Simulation summary

bare W(110), reaction Hf(NMe2)4 → Hf(NMe2)3* + NMe2* (Hf(NMe2)4 = tetrakis(dimethylamido)hafnium) at a full inhibitor layer of diethyl disulfide (bound by Et2S2 → 2 C2H5S*; 2.7 per nm²), less one molecule per cell,, 1.48 nm² cell by rev-vdW-DF2//r2SCAN+rVV10 (remark: not checked against measurements; the inhibitors move aside, over an unknown barrier; the reference layer relaxed to a lower form) => reaction energy from the separated reactants to the adsorbed products -0.25 eV
methylated amorphous SiO2 (a model of SiOCH), with 2.8 Si-CH3 and 1.4 OH per nm², carrying the product of O-H* + Mo(cht)(CO)3 → O-Mo(CO)3(cht·H)*, H2 adsorbed, surface cell area 1.45 nm² by transition-state theory on ωB97M-V//r2SCAN+rVV10 (remark: not checked against measurements; one patch of a glass that a learned potential made; the precursor's own reaction is doubtful; the slab may have a lower form) => log10 of the first-order rate constant for molecular desorption in s⁻¹ at 250 °C 12.9, log10 of the first-order rate constant for molecular desorption in s⁻¹ at 350 °C 12.9, log10 of the first-order rate constant for molecular desorption in s⁻¹ at 450 °C 12.9